Calculated properties

HfSiO$_{4}$ (hafnium(IV) silicate) [I4$_{1}$/amd], B–Si defect pair ($\mathrm{B_{Si}}$–$\mathrm{Si_{Hf}}$), charge 0, spin 1/2, about C1 symmetry, nucleus: Hf with 8 O at 2.00 to 2.49 Å, 2.49 Å from the atom with the most spin by HSE06 (remark: a lower, rearranged state exists) → integrated spin magnetization in the atom's Voronoi volume -0.010 electrons, PAW-sphere p spin population of the atom -0.001 electrons, integrated d spin density inside the atomic PAW sphere -0.009 electrons
GaP (gallium monophosphide), O–vacancy defect pair ($\mathrm{O_{P}}$–$\mathrm{V_{Ga}}$), charge 0, spin 1, about C3v symmetry, nucleus: P with 4 Ga at 2.36 to 2.37 Å, 3.91 Å from the atom with the most spin, mean of 3 alike by DD-PBE0 on HSE06 geometries → integrated spin magnetization in the atom's Voronoi volume 0.034 electrons
monoclinic hafnium dioxide [P2$_{1}$/c], Ba–Ta defect pair ($\mathrm{Ba_{Hf}}$–$\mathrm{Ta_{Hf}}$), charge -2, spin 1/2, about C1 symmetry, nucleus: Hf with 7 O at 2.04 to 2.23 Å, 3.38 Å from the atom with the most spin by r²SCAN on HSE06 geometries → integrated spin magnetization in the atom's Voronoi volume 0.009 electrons
4H-carborundum [P6$_{3}$mc], C–Sc defect pair ($\mathrm{C_{Si}}$–$\mathrm{Sc_{Si}}$), 4H polytype, charge 0, spin 1/2, on the hexagonal site of Si and the quasi-cubic site of Si, about Cs symmetry, nucleus: Sc with 4 C at 2.10 to 2.23 Å, part of the defect, 3.0 Å from the atom with the most spin by PBEsol on HSE06 geometries → integrated spin magnetization in the atom's Voronoi volume 0.010 electrons
tetragonal strontium titanium oxide, Mn at the Ti position ($\mathrm{Mn_{Ti}}$), charge -2, spin 5/2, about Ci symmetry, nucleus: Ti with 6 O at 1.81 to 2.03 Å, 3.88 Å from the atom with the most spin, mean of 4 alike by r²SCAN on HSE06 geometries (remark: some of the distortion may be the host's own) → integrated spin magnetization in the atom's Voronoi volume 0.044 electrons
sinoite (disilicon dinitride oxide), Mn at the Si position ($\mathrm{Mn_{Si}}$), charge -1, spin 2, about C1 symmetry, nucleus: Si with 1 O at 1.62 Å and 3 N at 1.68 to 1.74 Å, 3.01 Å from the atom with the most spin by PBEsol on HSE06 geometries → integrated spin magnetization in the atom's Voronoi volume 0.016 electrons
alpha-quartz SiO2 [P3221], Zr on Si's site next to Zr on Si's site, charge +1, spin 1/2, about C1 symmetry, nucleus: Si with 4 O at 1.61 Å, 4.24 Å from the atom with the most spin by PBEsol on HSE06 geometries → integrated spin magnetization in the atom's Voronoi volume 0.000 electrons
monoclinic zirconium oxide [P2$_{1}$/c], Mg–Y defect pair ($\mathrm{Mg_{Zr}}$–$\mathrm{Y_{Zr}}$), charge 0, spin 1/2, about C1 symmetry, nucleus: Y with 7 O at 2.17 to 2.40 Å, part of the defect, 3.23 Å from the atom with the most spin by r²SCAN on HSE06 geometries → integrated spin magnetization in the atom's Voronoi volume 0.003 electrons
hexagonal La2O3 [P-3m1], Cu on La's site, charge +1, spin 1/2, about C1 symmetry, nucleus: La with 7 O at 2.33 to 2.81 Å, 2.81 Å from the atom with the most spin by PBEsol on HSE06 geometries (remark: a lower, rearranged state exists) → integrated spin magnetization in the atom's Voronoi volume -0.005 electrons
zinc-blende SiGe, Ta at the Si position ($\mathrm{Ta_{Si}}$), an ordered alloy, charge -1, spin 1, about Td symmetry, nucleus: Si with 4 Ge at 2.39 to 2.40 Å, 3.96 Å from the atom with the most spin, mean of 12 alike by PBEsol on HSE06 geometries → integrated spin magnetization in the atom's Voronoi volume 0.020 electrons
AlN (aluminium nitride), Be–Y defect pair ($\mathrm{Be_{Al}}$–$\mathrm{Y_{Al}}$), charge 0, spin 1/2, about C1 symmetry, nucleus: Y with 5 N at 2.13 to 2.87 Å, part of the defect, 2.19 Å from the atom with the most spin by r²SCAN on HSE06 geometries → integrated spin magnetization in the atom's Voronoi volume 0.054 electrons
Si (elemental silicon), Au–Sb defect pair ($\mathrm{Au_{Si}}$–$\mathrm{Sb_{Si}}$), charge +1, spin 1/2, about Cs symmetry, nucleus: Si with 3 Si at 2.32 to 2.35 Å and 1 Au at 2.42 Å, with the most spin by DD-PBE0 on HSE06 geometries (remark: the ground state is unsure) → integrated spin magnetization in the atom's Voronoi volume 0.231 electrons
InP (indium monophosphide), Ga at the P position ($\mathrm{Ga_{P}}$), charge -1, spin 1/2, about C1 symmetry, nucleus: In with 1 Ga at 2.55 Å and 3 P at 2.57 to 2.62 Å, 2.55 Å from the atom with the most spin by PBEsol on HSE06 geometries → integrated spin magnetization in the atom's Voronoi volume 0.043 electrons
MgO (magnesium monoxide), Os at the Mg position ($\mathrm{Os_{Mg}}$), charge +1, spin 1/2, about D4h symmetry, nucleus: Os with 6 O at 2.07 to 2.14 Å, part of the defect and with the most spin by DD-PBE0 on HSE06 geometries → integrated spin magnetization in the atom's Voronoi volume 0.796 electrons
cubic yttrium(III) oxide [Ia$\bar{3}$], N–vacancy defect pair ($\mathrm{N_{O}}$–$\mathrm{V_{Y}}$), charge -1, spin 1/2, on the Y site with 6 O at a mean 2.28 Å, about C1 symmetry, nucleus: Y with 5 O at 2.21 to 2.34 Å and 1 N at 2.55 Å, 2.55 Å from the atom with the most spin by PBEsol on HSE06 geometries (remark: this charge is never the stable one) → integrated spin magnetization in the atom's Voronoi volume 0.004 electrons
GaAs (gallium monoarsenide), B–O defect pair ($\mathrm{B_{Ga}}$–$\mathrm{O_{As}}$), charge 0, spin 1/2, about C3v symmetry, nucleus: Ga with 4 As at 2.45 to 2.46 Å, 6.51 Å from the atom with the most spin, mean of 3 alike by HSE06 (remark: this charge is never the stable one) → integrated spin magnetization in the atom's Voronoi volume 0.002 electrons, N$_{s}$↑ − N$_{s}$↓ in the atom's PAW sphere 0.001 electrons, PAW-sphere p spin population of the atom 0.001 electrons